Calculated properties

With rev-vdW-DF2, we obtain for RhCl3 on Rh(111) with 6.0 preadsorbed Cl atoms per nm² (slab area 1.01 × 10⁻¹⁴ cm² per cell) (remark: an adsorbed state may be short-lived) a shortest bond from adsorbate Rh to surface Rh of 2.44 Å, a shortest bond from adsorbate Cl to surface Rh of 2.33 Å and a longest Rh-Cl bond length within the adsorbate of 2.36 Å.